Computed values

We ran PET-OMat-S (machine-learned potential) on SnGe2Si7 [#160] and found that its enthalpy of formation is 0.08 eV per atom. When the Mg-Au compound MgAu [#166] is calculated with DFT-PBE (remark: doubtful: it relaxed to a cell whose proportions differ from the given one's by over 8%), the enthalpy of formation is -0.39 eV per atom. We ran DFT-PBE on HfNbO4 (hafnium niobium oxide) [#65] and found that its enthalpy of formation is -2.91 eV per atom. When SnMoS4 (tin molybdenum sulfide) [#156] is calculated with AM05 (remark: doubtful: it includes the strain energy of another functional's geometry), the enthalpy of formation is -0.40 eV per atom.